Simulation summary

When La5Cu2Zn5 (C2/m) is calculated with r²SCAN, the mean Bader charge (La) is 1.23 e, the mean Bader charge (Cu) is -0.85 e and the mean Bader charge (Zn) is -0.89 e.